Compound & Space group & Case & Theory & Remark & Result \\
\hline
Ca single atom on divacancy-defective freestanding h-BN monolayer & - & - & rev-vdW-DF2 on r2SCAN+rVV10 geometries & the same calculation in r2SCAN+rVV10 missed its lab check & −ΔE_ads at the most stable site, relative to the free atom 6.47 eV; transition-state energy for penetration relative to the free atom -4.23 eV; ΔE at the most stable site, relative to an adatom on the defect-free sheet -6.27 eV; ΔETS for passing through the sheet (ref. adatom on pristine sheet) -4.02 eV \\
polar orthorhombic (Pca21) HfO2 with Se on 6.25% of the anion sites & - & stress-free, Hf32O60Se4 cell, uniform polarization reversal through the tetragonal structure & r2SCAN meta-GGA & not checked against measurements; the tetragonal structure is no minimum here, so the path may pass by others & transition-state energy for polarization switching, relative to the initial polar state 108.1 meV per formula unit; ΔE between final and initial polarization states, E_final − E_initial, with dopants kept on their original sites 0.0 meV per formula unit; spontaneous polarization Ps (half the switched charge along c) 65.4 μC cm⁻² \\
SnO⁺ + OH⁻ channel in the electron-impact ion-pair dissociation of gas-phase SnO(OH) & - & - & PBE0-D3(BJ)//ωB97X-D3(BJ) & not checked against measurements & thermochemical threshold at 0 K 9.84 eV \\
Ag & Fm-3m & Ti migration by the vacancy mechanism, path: the lowest for long-range travel, on Ag's site, paired with a vacancy of Ag & r2SCAN meta-GGA & a rival form or path lies close; a doubtful electronic state; the same calculation in PBEsol missed its lab check & ΔP_min, lowest principal value of the transition-state elastic dipole tensor less the orientational average of the ground-state one (P > 0 for expansion) -1.4 eV; middle principal value of the elastic dipole difference between the transition state and the orientational average of the ground state, positive for expansion 1.4 eV; maximum eigenvalue of the elastic dipole difference P_saddle − ⟨Pgs⟩, with ⟨ ⟩ the average over orientations (positive = expansive) 4.8 eV \\
B-tantalum pentoxide & C2/c & interstitial Cr (Crᵢ) & r2SCAN with HSE06 band edges & a lower state may be missing; less sure for a partly filled d or f shell; an unsure finite-size correction; the carriers may be the host's own; a charge may not be stable; the host's gap is unsure & (+5/+6) charge transition level above the VBM 0.62 eV; (+5/+6) charge transition level below the CBM 4.12 eV \\
hexagonal palladium silicide & - & - & DFT (PBEsol) & not checked against measurements & (ħω_p,a)² 16.2 eV²; ħ²ω_p² (Drude, E ∥ c) 24.4 eV² \\
gas-phase reaction V(tBu)Cl3 → VCl3 + tBu & - & - & a collision-limit estimate on r2SCAN-D4//PBE0-D3(BJ) & not checked against measurements & upper-limit estimate of log10(k∞ / s⁻¹) at T = 200 °C 1.5; upper-limit estimate of log10(k∞ / s⁻¹) at T = 300 °C 4.6; upper-limit estimate of log10(k∞ / s⁻¹) at T = 400 °C 6.8 \\
Ga vacancy with added H near the interface of amorphous Al₂O₃ on amorphous InGaZnO₄ & - & 2.2 Å into the amorphous InGaZnO4 from interface 1 & HSE06 hybrid DFT & one site in one model; the passivant doesn't stay bonded at the defect; its depth differs with its charge & net spin polarization N↑ − N↓ in charge state +3 3 μ_B; closest-neighbor bond length of the H atom, to O, charge state +3 0.962 angstrom; q_IAO(H), charge state +3 0.39 e; maximum Hirshfeld spin moment on a single atom (O), charge state +3 0.97 μ_B \\
polar orthorhombic (Pca21) Hf₀.₅Zr₀.₅O₂ with Fe on 18.8% of the cation sites and compensating vacancies on 4.69% of the O sites & - & stress-free, one quasi-random Hf13Zr13Fe6O61 cell, uniform polarization reversal through the tetragonal structure & r2SCAN meta-GGA & the same calculation in r2SCAN+rVV10 missed its lab check; an electronic state is unsure; the tetragonal structure is no minimum here, so the path may pass by others; real films switch at far lower fields & theoretical intrinsic coercivity from the steepest slope of the polarization-reversal path, forward 11.9 MV/cm; Ec,int from the path's maximum slope, backward direction 8.7 MV/cm \\
Si₄₀O₄₀N₁₈C₁₀H₁₄ model of amorphous SiOCN with 11 at.% hydrogen & - & reaction Si-C + NH3 → Si-NH2 + H-C of one molecule with one Si-C bond, at one 1.86 Å bond picked as typical, with the attacked Si bonded to 2 O, 1 N and 1 C, and the leaving C to 2 H and 2 Si at angles of 109°, 110° and 112° to the bond & rev-vdW-DF2 on r2SCAN+rVV10 geometries & barely checked against measurements; the glass is a bond-switching model; probably about 0.2 eV too low, to judge by coupled cluster on molecules & transition state energy ETS (referenced to the free gas and pristine glass) 1.90 eV; activation energy relative to the molecule's lowest-energy state next to the bond 2.42 eV \\
a-HfO₂ with an OH site density of 6.7 sites/nm² & - & reaction O-H* + Hf(NMe2)4 → O-Hf(NMe2)3* + HNMe2 (Hf(NMe2)4 = tetrakis(dimethylamido)hafnium) at a full inhibitor layer of ethanol (bound by EtOH + OH* → C2H5O* + H2O; 5.9 per nm²), 1.19 nm² cell & HSE06-D3(BJ)//r2SCAN+rVV10 & not checked against measurements; a lower path may exist; from a constrained structure, not a true saddle; one patch of a glass that a learned potential made & saddle-point energy relative to the isolated reactants 3.44 eV; activation energy from the adsorbed state 4.36 eV; shift of the transition-state energy by the inhibitor, inhibited less uninhibited surface, each at its best site 5.50 eV \\
gaseous CH2NHMe & - & name: methylaminomethyl radical & r2SCAN-D4//ωB97X-D3(BJ) & - & adiabatic ionization energy (AIE) 5.99 eV \\
Al₂O₃(0001) (α phase, clean surface) & - & surface O atom (bonded to 3 Al, and to Ga of the adsorbate; level with the adsorbate-free surface's top heavy atom; one of 3 alike) beside reacted GaMe3 (split into CH3Ga (on O) and 2 × CH3 (on Al)), coverage 0.73 per nm² & r2SCAN ΔSCF on r2SCAN+rVV10 geometries & its lab check passed, but had no case like this; other products may be lower & oxygen 1s ionisation energy referred to the adsorbate-free surface's vacuum level after calibration against a single measured line 535.97 eV; O 1s CLS relative to the substrate component 0.63 eV; O 1s BE shift from the substrate line (initial-state part only) 0.72 eV; final-state component of the O 1s CLS (referenced to the substrate line) -0.09 eV \\
bare RuAl(110) & - & - & rev-vdW-DF2 & - & E_vac − EF 4.91 eV \\
F-transfer step from adsorbed CH₃F to the Rh(111) surface, CH₃F* → CH₃* + F* & - & - & RPBE//rev-vdW-DF2 & only an estimate, as no saddle converged; the reactant is unbound in this method, so this means little & ETS − EIS, with the adsorbed reactant as initial state 1.35 eV \\
gaseous InPhCl2 & - & name: dichloro(phenyl)indium & ωB97M-V without VV10//ωB97X-D3(BJ) & - & net dipole moment 4.15 D \\
AlH(CH₂CHCH₂)* → AlH* + CH₂CHCH₂* on Al/Co-terminated CoAl(110) & - & - & r2SCAN+rVV10//rev-vdW-DF2 & the same calculation in rev-vdW-DF2 missed its lab check; the barrier may be too low, as DFT didn't follow the whole path; the slab's lower magnetic state isn't used & ETS − EIS, with the adsorbed reactant as initial state 1.20 eV \\
reaction Nb(N(CH3)2)2* → Nb(CH3NCH2)(N(CH3)2)* + H* on Si-terminated NbSi2(10-12) & - & - & optB88-vdW//rev-vdW-DF2 & the same calculation in rev-vdW-DF2 missed its lab check & ETS − EIS, with the adsorbed reactant as initial state 1.25 eV \\
Si etch reaction in which OH⁻(aq) accompanied by N(CH₃)₄⁺(aq) cleaves the Si-Si bond of the model cluster Si(SiH₃)(OH)₂-SiH₃ & - & 3 further explicit waters, etchant at 1 mol/L, its parts already together, associative path & ωB97M-V/C-PCM//B3LYP-D4 & this method missed its lab check; in ωB97M-V/SMD it lies below a neighboring minimum, so is no barrier from that side & G_rel of the second TS (Si–Si bond rupture, 25 °C, zero at the isolated reactants) -9.5 kJ/mol \\
the third intermediate in the aqueous cleavage of the Ge-N bond of Ge(OH)3-NHGeH3 (a cluster model of germanium oxynitride) by F⁻ & - & 3 further explicit waters, etchant at 1 mol/L, associative path; at this point: adduct & B3LYP-D4/C-PCM & - & r(Ge–N_leaving) 2.086 angstrom; internuclear separation R(Ge–F) of the new bond 1.896 angstrom; entering group–reaction centre–leaving group bond angle 169 deg \\
the gas-phase dissociation AlCl(NEt2) → Al(NEt2) + Cl & - & - & r2SCAN-D4//ωB97X-D3(BJ) & not checked against measurements & bond cleavage energy at 0 K 3.65 eV \\
clean Si(001)-(2×1) with one Sb substituted at the closest like top-layer site that is not bonded to the reaction site & - & reaction GeH4(g) → GeH3* + H* (dissociative adsorption) at the two atoms of one dimer (bare Si and bare Si), 2.36 nm² cell & transition-state theory on rev-vdW-DF2//r2SCAN+rVV10 & r2SCAN+rVV10 missed its lab check on barriers & log k (base 10, s⁻¹) referenced to the adsorbed state, T = 800 °C 10.5; log k (base 10, s⁻¹) referenced to the adsorbed state, T = 1000 °C 10.8 \\
beta-silicon nitride & - & Au-for-Si substitution (Au_{Si}), charge +1, spin 1, about C1 symmetry, nucleus: Si with 4 N at 1.70 to 1.77 Å, 1.77 Å from the atom with the most spin & PBEsol on HSE06 geometries & the isotropic part lacks core polarization & A_iso(²⁹Si) 4.96 MHz; anisotropic part b of the silicon-29 hyperfine interaction (where A∥ = a + 2b) -0.31 MHz \\
an isolated pair of neutral Li and Hf atoms & - & lowest electronic state found, head-on collision, by centre-of-mass energy & scalar-relativistic Hartree-Fock & not checked against measurements & r_min(E = 300 eV) 0.530 angstrom; r_min(E = 1000 eV) 0.3452 angstrom; r_min(E = 3000 eV) 0.2174 angstrom \\
reaction Mo(NH3)F* → MoF* + NH3* on β-Mo2N(001) & - & - & non-spin-polarized r2SCAN+rVV10//rev-vdW-DF2 in VASP & the same calculation in rev-vdW-DF2 missed its lab check; these minima needn't be the lowest & forward reaction barrier relative to the local minimum directly before the TS 0.089 eV; reverse activation barrier from the local minimum immediately after the transition state 0.423 eV \\
monoclinic IGZO (InGaZnO₄) & P2/m & pair made of an Al-for-Ga substitution and an O interstitial (Al_{Ga}–Oᵢ), Ga and Zn ordered in rows, charge 0, Cs symmetry, local vibrational mode: the highest of 2, mainly a stretch of O-O & r2SCAN meta-GGA & its lab check passed, but had no case like this & wave number within the harmonic approximation 989 1/cm; ¹⁸O-labelled mode wavenumber in the harmonic approximation (label replacing the ¹⁶O of the defect) 964 1/cm; harmonic wavenumber after ¹⁶O → ¹⁸O isotope substitution at an O site 1.45 Å from the defect O atom 960 1/cm \\
vapor-phase conversion of WCl₅ and AlH₃ into WHCl₄ and AlH₂Cl by exchange of ligands & - & - & ωB97M-V//ωB97X-D3(BJ) & not checked against measurements; strong spin-orbit coupling is left out & enthalpy of reaction at 298 K -84.2 kJ/mol; Gibbs free energy of reaction at 100 °C and 1 bar -97.3 kJ/mol; Gibbs free energy of reaction at 200 °C and 1 bar -100.7 kJ/mol; Gibbs free energy of reaction at 300 °C and 1 bar -104.2 kJ/mol; Gibbs free energy of reaction at 400 °C and 1 bar -107.5 kJ/mol \\
the reaction Ru(acac)2(CO)2* → Ru(CH3C(O)CHC(CH2)O)(acac)(CO)2* + H* on Ru(0001) precovered with 7.5 H per nm² & - & 1.59 nm² cell, acac: acetylacetonate & harmonic transition-state theory on r2SCAN+rVV10//rev-vdW-DF2 & the same calculation in rev-vdW-DF2 missed its lab check on clean surfaces' barriers; any barrier to entering the layer is left out; may be too fast, as any rise to the separated fragments isn't counted & log10 of the reactive uptake coefficient at 300 °C, excluding site blocking by the layer 0.0 \\
rutile tin dioxide & - & Pd-for-Sn substitution (Pd_{Sn}), charge 0, atom: O with 1 Pd at 2.02 Å and 2 Sn at 2.07 Å, 2.0 Å from the defect & r2SCAN ΔSCF & such values missed their lab check & O 1s core-level binding energy shift from the defect-free crystal -0.13 eV; O 1s BE shift due to initial-state effects, relative to the perfect lattice 0.30 eV; ΔEB(O 1s) due to final-state effects (vs. the pristine host) -0.43 eV \\
cubic carbon (C) & Fd3̄m & substitutional O dopant (O_{C}), charge -2 & r2SCAN + T-matrix & not checked against measurements & frequency of resonant phonon scattering 8.4 THz \\
gas-phase reaction Cu(dmamp)2 → Cu(dmamp) + dmamp & - & dmamp: 1-dimethylamino-2-methyl-2-propoxo & a collision-limit estimate on ωB97M(2)//PBE0-D3(BJ) & not checked against measurements & upper-limit estimate of log10(k∞ / s⁻¹) at T = 200 °C -16.9; upper-limit estimate of log10(k∞ / s⁻¹) at T = 300 °C -10.2; upper-limit estimate of log10(k∞ / s⁻¹) at T = 400 °C -5.4 \\
perovskite BaTiO3 with 2 La for Ba and 1 Ba vacancy in 8 formula units & - & lowest arrangement found, stress-free, space group Cm, pseudocubic axes a ≤ b ≤ c & DFT-LDA & not checked against measurements; functionals disagree on how polar it is; the cell is polar, so this may be a frozen ferroelectric's response; includes local shifts around the defects & ionic polarization P_ion (nominal charges) 6.9 μC cm⁻² \\